First-principles data

[r²SCAN] beryllium aluminium oxide (BeAl2O4) (space group #62): density ρ = 3.71 g/cm3, E_compound − E_competing phases = -17 meV atom⁻¹, energy of cohesion = 6.42 eV per atom [lab value: density = 3.72 g/cm³ (chrysoberyl, yellow gem)]